* Y2Ni4ZnAs3 in P-4m2, neutral As vacancy (4-fold site), 30-atom cell, from the pure elements: MACE-MPA-0 (machine-learned potential) E_form 2.68 eV
* Mg2CdN2 (110) in I4/mmm, film thickness 6.6 Å: PBEsol ionization energy 4.29 eV
* SrIn5 (100) in Cmmm, film thickness 9.4 Å: r2SCAN+SOC D(E) averaged from about 0.2 eV below to about 0.2 eV above EF 0.529 states/eV per atom
* TiSe, (11-20) film, about 8 Å thick, with S for the outermost Se: PBEsol average nearest-neighbour interatomic distance 2.472 Å, thickness between the outermost atoms 6.693 Å, minimum distance d_min from a substitution site to any atom in the rest of the slab 2.463 Å
* SnGeSi4 in I-4m2: optB86b-vdW (remark: doubtful: it includes the strain energy of another functional's geometry) formation energy from the elements 0.09 eV/atom
* Ru2PtAl3 in Cmmm, Al-site Zn (14-fold site), substituted fraction x = 1/12: HSE06 ΔE_sub 1.98 eV
* CoFe in Pm-3m, (110) surface, 5.9 Å film: r²SCAN calculated bandgap 0.00 eV; vs measured: bulk CoFe (phase not stated): band gap = 0 eV (metallic, no gap)
* MoBiF6 in R-3, neutral antisite Mo on the Bi sublattice, 32-atom simulation cell, with respect to the elemental phases: HSE06 (remark: doubtful: it includes the strain energy of another functional's geometry) E_form -0.35 eV
* Sn6Te4Se in C2: PET-OMAD-S (machine-learned potential) volume 29.4 Å3/atom
* Y3Ir2AgIn3 in P-62m: PBEsol lowest zone-center optical phonon frequency (negative if imaginary) 66.11 cm⁻¹
* TeO3 in R-3c: LDA (remark: doubtful: it includes the strain energy of another functional's geometry) formation energy from the elements -1.22 eV/atom; vs measured: formation enthalpy = -348 kJ/mol (298 K)
* MnC2O6 in R-3: rVV10 calculated bandgap 1.48 eV